Calculated properties

* NiSi in Pnma, O atoms randomly occupying interstitial sites, defect-to-lattice-site ratio 12.0:100: LDA on PBEsol geometries (remark: a cell changed shape, which a film might not allow; not fully relaxed) density of states at the Fermi level 0.34 states/(eV atom)
* an O vacancy holding one H in amorphous In-Ga-Zn oxide (In:Ga:Zn = 3:2:1): HSE06 (remark: a learned potential made the glass; not checked against measurements) SD over sites of the vacancy-filling reaction energy per H atom, H2 gas as source, charge 0 before and +1 after filling, EF = E_CBM 0.37 eV, SD over sites of the vacancy-filling reaction energy per H atom, H2 gas as source, charge +2 before and +1 after filling, EF = E_CBM 0.32 eV
* amorphous HfO2 film surface with an areal OH density of 6.7/nm², trimethylindium adsorbed, in-plane cell area 1.19 nm²: r2SCAN+rVV10 (remark: not checked against measurements; one patch of a glass that a learned potential made) non-dissociative adsorption energy (negative if bound) -1.26 eV
* gas-phase abstraction TiCpCl3 + CH3 → TiCpCl2 + CH3Cl: transition-state theory with Eckart tunneling on PW6B95-D3(BJ)//ωB97X-D3(BJ) (remark: not checked against measurements) log₁₀ of the rate coefficient in cm³ molecule⁻¹ s⁻¹ at 100 °C in the high-pressure limit -17.5, log₁₀ of the rate coefficient in cm³ molecule⁻¹ s⁻¹ at 200 °C in the high-pressure limit -16.7, log₁₀ of the rate coefficient in cm³ molecule⁻¹ s⁻¹ at 300 °C in the high-pressure limit -16.1, log₁₀ of the rate coefficient in cm³ molecule⁻¹ s⁻¹ at 400 °C in the high-pressure limit -15.7
* an O dangling bond (backed by one Si) with added H near the interface of SiO2 on Si(111), 4.2 Å into the amorphous SiO2 from interface 1: HISS (remark: one site in one model; the defect moves or rebonds away from this site; a lower structure may be missing; the same calculation in HSE06 missed its lab check) Eb vs. free H atom (EF = EV of Si, positive if bound) 2.38 eV, binding energy relative to an isolated H atom with the Fermi level at Si midgap (positive = bound) 3.08 eV, H detachment energy to a free atom (electron chemical potential at the Si conduction band bottom, positive if bound) 3.78 eV
* third intermediate in the aqueous cleavage of the Si-C bond of Si(OH)3-CH2SiH3 (a cluster model of SiC or SiCO) by H3PO4, 3 further explicit waters, etchant at 1 mol/L, dissociative path; at this point: with the bond broken and nothing in its place: ωB97M-V/SMD//B3LYP-D4 IAO charge on the central Si atom 1.90 e, intrinsic atomic orbital (IAO) charge of the departing carbon -0.89 e
* polar orthorhombic (Pca21) ZrO2 with Gd on 6.25% of the cation sites and compensating vacancies on 1.56% of the O sites, in-plane lattice fixed to the polar phase's (001) plane at +1% biaxial strain, most stable orientation of this phase, one Zr30Gd2O63 special quasirandom structure: PBEsol (remark: not checked against measurements) shortest pseudocubic lattice parameter 5.051 Å, bpc (apc ≤ bpc ≤ cpc) 5.128 Å, longest pseudocubic axis 5.315 Å
* Ga2O3 in the amorphous state, Ga atom (neighbours O at 1.86, 1.88, 1.91, 1.94 and 2.07 Å; nearest metal Ga at 2.80 Å; 2.57 Å from the defect) at interstitial H (charge +1; as a hydroxyl; nearest metals Ga at 2.5 Å, Ga at 2.6 Å, Ga at 2.6 Å, Ga at 3.2 Å and Ga at 3.3 Å): r2SCAN (remark: such values missed their lab check; a learned potential made the glass) ⁷¹Ga quadrupole coupling constant (C_Q) -22.9 MHz, EFG asymmetry parameter η 0.57
* reaction CoCl* + H* → Co* + HCl* on Co/Si-terminated CoSi2(110): harmonic transition-state theory on rev-vdW-DF2 (remark: this method missed its lab check on barriers) log10 of the forward rate coefficient in s⁻¹ per surface site at 200 °C, for unit coverages of the reactants 5.7, log10 of the forward rate coefficient in s⁻¹ per surface site at 300 °C, for unit coverages of the reactants 7.0, log10 of the forward rate coefficient in s⁻¹ per surface site at 400 °C, for unit coverages of the reactants 7.9, log10 of the backward rate constant in site⁻¹ s⁻¹ at 300 °C and unit coverages 11.3
* wurtzite-phase Al0.67Sc0.33N (0001) layer between two grounded N-terminated TiN (111) contacts, 8 cation planes in the film, cation-ordered with zigzag chains of the minority species, lattice mismatch taken up by straining the rock-salt TiN, sharp-interface monodomain model: r2SCAN+rVV10 (remark: the same calculation in HSE06 missed its lab check; the electrode is strained by up to 5.6%) electron barrier height for polarization directed away from the interface 2.50 eV, Φn (P pointing toward the interface) 2.52 eV, p-type Schottky barrier with polarisation pointing away from the interface 0.77 eV, hole barrier Φh at the interface with positive bound polarization charge 0.76 eV
* interstitial hydrogen in an a-SiO2 stack contacted on both sides by TiN(001) electrodes, with an O excess of 1.7 nm⁻², located in the electrode at a distance of 3.2 Å from interface #1, areal concentration 8.6×10¹³ cm⁻²: r2SCAN (remark: one site in one model) H–Ti bond length, the shortest bond of the H atom 1.74 Å, Bader charge of the H atom -0.39 e
* CsCl-type NiAl(110) / 6 atomic planes of Ta-terminated anti-CdI2-type Ta2N(0001) / CsCl-type NiAl(110) junction, bottom-to-top order, 8:11:8 commensurate interface supercell (surface cells per layer), max. strain 3.2%, layer-to-layer twist of close-packed rows 8°, then 8°: r2SCAN + Landauer transport (remark: this method missed its lab check on sharp joins of pure metals; an idealized interface) area-specific resistance 2.22 fΩ m², mean electron reflectivity 69.6 %, Landauer conductance per unit cross-sectional area 0.3140 ×10¹⁵ S/m²
* pristine MgO(100), surface Mg atom (bonded to H and 5 O; level with the adsorbate-free surface's top heavy atom; one of 2 alike) beside intact adsorbed SiH3(NiPr2), 0.71 nm⁻² coverage: PBEsol ΔSCF on r2SCAN+rVV10 geometries (remark: its lab check passed, but had no case like this; its calibration, in a metal, may not carry over) Mg 2p3/2 core-level binding energy (CLBE, from the surface's pre-adsorption vacuum level, aligned to one measured peak) 53.43 eV
* substitutional Cl on the O site in amorphous Ga-Zn-O (Ga:Zn = 1:1), on a host O site, original nearest neighbours Ga (1.84 Å), Ga (1.89 Å) and Zn (1.91 Å): HSE06 (relaxed in HSE06) (remark: a learned potential made the glass; not checked against measurements; one site in one model; includes a lasting rearrangement of the glass) (+1/-1) thermodynamic transition level below the conduction band edge 0.10 eV
* pair of neutral Fe and Bi atoms in vacuum, lowest electronic state found, relative to the separated-atom limit: scalar-relativistic CCSD(T) (remark: not checked against measurements; lacks spin-orbit coupling, which matters here; less sure, as one determinant describes the pair poorly) interaction potential at an internuclear distance of 1.5 Å 23.88 eV
* uncovered Ru(0001) compared with a SiOCH surrogate, methylated amorphous SiO2 carrying 2.8 Si-bound CH3 and 1.4 OH per nm², initial uptake of (benzene)(1,3-cyclohexadiene)ruthenium after the inhibitor (dimethylamino)trimethylsilane (100 Pa; a full layer wherever it stays), precursor partial pressure 10 Pa: transition-state theory on optB88-vdW//r2SCAN+rVV10 (no better than guessing on published processes) (remark: r2SCAN+rVV10 missed its lab check on sticking probabilities; first steps on ideal surfaces, not a film's selectivity; one patch of a glass that a learned potential made; the slab may have a lower form; this approach missed its lab check on selectivity; uptake on Ru(0001) may be too high; uptake on SiOCH may be too low) lg of the substrate-to-substrate uptake rate ratio, Ru(0001) divided by SiOCH, T = 150 °C 15.4
* OH/4H-SiC(0001) (1 OH per surface Si site), etch step (*C)3Si(OH) + HF(g) → (*C)2SiF(OH) + *CH (HF breaking the Si-C back bond), A_cell = 0.98 nm²: r2SCAN+rVV10 (remark: on the hexagonally stacked one of this polytype's two terraces) vacuum-aligned HOMO level of the starting slab -5.79 eV, lowest unoccupied level of the slab relative to the vacuum level before reaction -3.01 eV, μ⊥(TS) − μ⊥(initial surface) per cell, positive toward the vacuum -0.03 e Å
* electron ionization of gaseous Cr(CO)3 with neutral loss of Cr(CO)2 to leave CO⁺ and 2 free electrons: r2SCAN-D4//ωB97X-D3(BJ) (remark: not checked against measurements; a ground state's spin is unsure) thermochemical threshold Eth(0 K) 15.26 eV
* EtSH adsorbed on amorphous Si3N4 with 4.3 NH2 and 4.3 NH per nm², 0.86 intact molecules per nm²: r2SCAN+rVV10 (remark: one small patch, and a learned potential made the glass; the surface is metastable, as it has a lower form) surface preparation energy (distortion to the adsorption geometry) 0.03 eV, adsorbate preparation energy 0.02 eV, interaction energy of the deformed adsorbate and surface -0.72 eV, nonlocal dispersion contribution to the adsorption energy -0.29 eV
* amorphous In-Ga-Zn oxide (In:Ga:Zn = 2:1:1), Ga atom (bonded to 4 O; 3.07 Å from the defect) at interstitial H (charge -1; as a hydroxyl; nearest metals Ga at 2.5 Å, Ga at 2.6 Å, In at 2.8 Å, Ga at 3.1 Å and Ga at 3.1 Å): LAK on r2SCAN geometries (remark: such values missed their lab check; a learned potential made the glass; it may ionize in a larger cell; metals trap two of the electrons, and in HSE06 such forms are almost never as stable as charge +1; includes a lasting rearrangement of the glass) ⁷¹Ga quadrupole coupling constant (C_Q) 6.5 MHz
* O interstitial at a (101) twin boundary in C54-phase TiSi2, 1.24 solute atoms nm⁻², cell setting with a shortest and c longest: r2SCAN minimum O–Si separation 1.67 Å, Bader charge of the O solute -1.75 e, additional expansion perpendicular to the boundary plane vs. the clean boundary 0.09 Å
* a single Cu adatom at an A step (with a square microfacet), with Si in every second site of its edge, of Cu(111): transition-state theory on r2SCAN+rVV10 (remark: this method missed its lab check on barriers; the added element's arrangement is assumed; only a scale, as the barrier is under 3 kT) hop frequency per pathway on the terrace at 250 °C 2.3e+11 s⁻¹, hop frequency per pathway on the terrace at 400 °C 3.8e+11 s⁻¹
* threefold-coordinated Ge atom with one dangling bond and three Ge neighbours, near the interface between GeO2 and Ge(001), 1.5 Å into the Ge from interface 2, total charge 0, reaction: Ge• + H2 → Ge-H + H: LC-ωPBE + transition-state theory with a kT/h prefactor (remark: one path at one site in one model; the released atom ends up bonded, not free; more than one step, with one saddle converged; not checked against measurements) log10 of the forward rate constant (s⁻¹) from the ZPE-corrected barrier at 125 °C -5.1, log10 of the forward rate constant (s⁻¹) from the ZPE-corrected barrier at 400 °C 2.5
* water-induced splitting of the Si–N linkage of Si(NH2)3-NHSiH3 (a molecular model of silicon nitride) in aqueous media, in neat water with 3 additional explicit waters, associative route: PBE0-D3(BJ)/SMD//B3LYP-D4 (remark: this method missed its lab check; the change with temperature is unreliable; ωB97M-V's Si-N barriers are far below those from measured etch rates) lg(k/s⁻¹) per bond from Eyring theory in pure H2O at 80 °C 1.0, lg(k/s⁻¹) per bond from Eyring theory in pure H2O at 160 °C 1.7
* amorphous In-Ga-Zn oxide (In:Ga:Zn = 2:3:1), O atom (bonded to 2 In and 2 Ga; 3.84 Å from the defect) at an O vacancy holding one H (charge -1; as H on metal; the missing O was bonded to 1 In and 2 Ga; nearest metals Ga at 1.8 Å, Ga at 1.8 Å, In at 2.1 Å, Ga at 3.6 Å and Ga at 3.6 Å): LAK on r2SCAN geometries (remark: such values missed their lab check; a learned potential made the glass; it may ionize in a larger cell; metals trap two of the electrons, and in HSE06 such forms are almost never as stable as charge +1) ¹⁷O quadrupole coupling C_Q (eQV_zz/h) -2.09 MHz
* Al2Cu in I4/mcm, vacancy-mediated migration of hafnium, Al-site species + V_Al pair, chemical-potential range cut off by elemental precipitation or spontaneous vacancies, stability against other compounds not imposed: r2SCAN (remark: this method missed its lab check; diffusion in real samples may be far faster) Q with thermal equilibrium vacancies (Cu-rich limit) 1.76 eV, Q with thermal equilibrium vacancies (Al-rich limit) 2.00 eV
* Mo(110) with adsorbed MoO(CH2CHCHCH2): rev-vdW-DF2 (remark: close to its periodic image, so may depend on the cell's size) shortest bond from adsorbate Mo to surface Mo 2.42 Å, nearest-neighbour C_ads–Mo_surf distance 2.17 Å, nearest-neighbour H_ads–Mo_surf distance 2.04 Å, nearest-neighbour O_ads–Mo_surf distance 2.08 Å, longest C-H bond length in the adsorbate 1.16 Å, longest carbon-carbon bond length in the adsorbate 1.49 Å
* Ru(0001) (clean surface), full inhibitor layer of C6H6 (bound by C6H6 → C6H6*), 1.57 nm² surface unit cell, packing density 2.5 molecules/nm²: transition-state theory on rev-vdW-DF2//r2SCAN+rVV10 (remark: r2SCAN+rVV10 missed its lab check on layers' densities and losses) log10(k_des/s⁻¹) for molecular desorption at 150 °C -2.5, log10(k_des/s⁻¹) for molecular desorption at 250 °C 1.2, log10(k_des/s⁻¹) for molecular desorption at 350 °C 3.7, log10(k_des/s⁻¹) for molecular desorption at 450 °C 5.5
* Si2N2O on Si(001), Si dangling bond (backed by three Si, a centre of the Pb family) near the interface, 0.8 Å into the Si from interface 1, total charge 0, reaction: Si• + H2O → Si-OH + H: RPBE (remark: one path at one site in one model; the bonds that change differ from those named; the released atom ends up bonded, not free; not checked against measurements) ΔETS vs. DB⁰ + H2O(g) 1.72 eV
* Si–Si bond oxidation in SiHF2-SiH3 (Si cluster model) by aqueous HO2⁻, 3 additional explicit waters, etchant concentration 1 mol L⁻¹, via a stepwise oxidation mechanism, not the lowest route located: LC-ωPBE-D3(BJ)/SMD//B3LYP-D4 (remark: this method missed its lab check; rough, as a constrained structure stands in for a saddle) Gibbs free energy barrier at 25 °C (largest rise from the reactants or any preceding minimum) 76.7 kJ mol⁻¹
* In segregant at the coincidence interface between Cu(111) and β-Si3N4(0001), 1 solute per 0.50 nm², 9:1 surface unit cell match, twist angle 0°, Si3N4 strain -0.3% and -0.3%: r2SCAN (remark: this method missed its lab check; an idealized interface, with no sites tried inside the Si3N4; the conductor would break within itself first; the fracture surfaces are metastable) change in Griffith work of interfacial separation per solute atom (Rice-Wang, negative if embrittling), solute on the copper fracture surface -0.98 eV, Δ(2γ_int), solute on the Cu fracture surface -0.32 J/m^2
* Rh7Lu4Ge6 in Im-3m, r2SCAN-relaxed structure: r2SCAN + Boltzmann transport with a constant relaxation time (remark: this method missed its lab check on Hall coefficients for a constant mean free path; the mean Hall coefficient's sign depends on the scattering that is assumed) ordinary Hall coefficient R0 in the weak-field limit at 295 K (negative for electron-like carriers) -0.191 ×10⁻¹⁰ m³/C